Calculated properties

With DFT-r2SCAN, we obtain for a copper substitutional on magnesium (Cu(Mg)) in CaMgTi2O6 (space group R3) (sublattice concentration 1/4) an a-axis lattice constant of 5.178 angstrom, a unit-cell parameter c of 14.29 angstrom, a mean distance between the dopant and its 6 nearest neighbours of 2.113 angstrom and a ΔV_atom/V_atom of -0.094 %.